{"formula": "ordered InP0.25As0.75", "sg": "No. 8", "xc": "hybrid DFT (HSE06)", "computed energy band gap [eV]": 0.60}
{"formula": "double perovskite NbLa2LiO6(010) surface", "case": "5.8 Å thick film", "xc": "HISS", "computed energy band gap [eV]": 5.29}
{"formula": "Nb2YB6", "case": "(10-10) slab, thickness ≈ 14 Å, indexed as {11-20} in the underlying hexagonal cell, Ta substituted for the outermost Nb", "xc": "hybrid DFT (HSE06)", "computed energy band gap [eV]": 0.00}
{"formula": "Ti7Nb3", "case": "(100) film, about 13 Å thick (on the ordered crystal's own axes), with Ta for the outermost Ti", "xc": "HISS", "computed energy band gap [eV]": 0.00}
{"formula": "Zr4N(110) surface", "sg": "No. 64", "case": "11.1 Å thick film", "xc": "hybrid DFT (HSE06)", "computed energy band gap [eV]": 0.00}
{"formula": "ordered Mg0.5Cd0.5S", "sg": "No. 33", "xc": "hybrid DFT (HSE06)", "computed energy band gap [eV]": 3.33}
{"formula": "BeP2", "sg": "P21/c", "xc": "HSEsol", "computed energy band gap [eV]": 1.66}
{"formula": "Sc5AuAl4", "sg": "P4/mmm", "case": "(101) surface, 9.9 Å film", "xc": "hybrid DFT (HSE06)", "computed energy band gap [eV]": 0.00}
{"formula": "Li2MgNi3H9", "sg": "P-3m1", "xc": "HSEsol", "computed energy band gap [eV]": 0.00}
{"formula": "BiSn2SbSe4S", "sg": "No. 8", "xc": "DFT (PBEsol)", "computed energy band gap [eV]": 0.00}
{"formula": "ordered Zr1.25Ti0.75O", "sg": "No. 8", "xc": "TM", "computed energy band gap [eV]": 0.00}
{"formula": "Ga2TeS", "sg": "P63mc", "xc": "DFT (LDA)", "computed energy band gap [eV]": 0.57}
{"formula": "SrSnS2", "sg": "P21/m", "case": "(100) surface, 12.6 Å film", "xc": "DFT (LDA)", "computed energy band gap [eV]": 0.95}
{"formula": "CdZnHgSSe2", "sg": "No. 1", "xc": "DFT (LDA)", "remark": "doubtful: the gap is so narrow that the bands may be crossed or inverted", "computed energy band gap [eV]": 0.07}
{"formula": "CaSiSeO6", "sg": "No. 149", "xc": "hybrid DFT (HSE06)", "computed energy band gap [eV]": 5.33}
{"formula": "Al3CuSc2YGe2(010) surface", "sg": "No. 38", "case": "5.9 Å thick film", "xc": "DFT (r2SCAN)", "computed energy band gap [eV]": 0.00}
{"formula": "SnTe5", "case": "(100) slab, slab thickness of about 11 Å", "xc": "HSEsol+SOC", "computed energy band gap [eV]": 0.00}
{"formula": "Ca2PN3", "sg": "No. 64", "xc": "HISS", "computed energy band gap [eV]": 4.57}
{"formula": "MnCaF6(001) surface", "sg": "No. 225", "case": "12.1 Å thick film", "xc": "hybrid DFT (HSE06)", "computed energy band gap [eV]": 4.91}
{"formula": "HgCd4S4Se(11-20) surface", "sg": "No. 160", "case": "8.3 Å thick film", "xc": "DFT (r2SCAN)", "computed energy band gap [eV]": 1.74}
{"formula": "HgAg2GeS2Te2(110) surface", "sg": "No. 42", "case": "9.0 Å thick film", "xc": "DFT (PBEsol)", "remark": "doubtful: the cells may differ in a second way, such as a distortion that only some of them made, so their differences needn't come from the stated change", "computed energy band gap [eV]": 1.02}
{"formula": "AgNbTaS4", "sg": "No. 156", "case": "ultrathin sheet, thickness of 2 layers", "xc": "HSE03+SOC", "computed energy band gap [eV]": 0.00}
{"formula": "La3FeC3", "sg": "Cmcm", "case": "(100) surface, 8.6 Å film", "xc": "HSE03", "computed energy band gap [eV]": 0.00}
{"formula": "Al4CuRu4Nb(010) surface", "sg": "No. 38", "case": "8.4 Å thick film", "xc": "hybrid DFT (HSE06)", "computed energy band gap [eV]": 0.00}